DFT results

compound; case; method; result
wurtzite AlN; aluminum monovacancy next to hydrogen at an interstitial site, charge q = 0, electron spin 1, symmetry ≈ Cs; r2SCAN on HSE06 geometries; "net spin magnetization summed over all Al sites 0.00 electrons; net spin magnetization summed over all H sites 0.01 electrons; net spin magnetization summed over all N sites 1.99 electrons"
α-Al2O3; carbon atom occupying an oxygen lattice site next to an oxygen monovacancy, +1 charge state, S = 1/2, symmetry close to C1; PBEsol on HSE06 geometries; "net spin magnetization summed over all Al sites 0.09 electrons; net spin magnetization summed over all C sites 0.71 electrons; net spin magnetization summed over all O sites 0.19 electrons"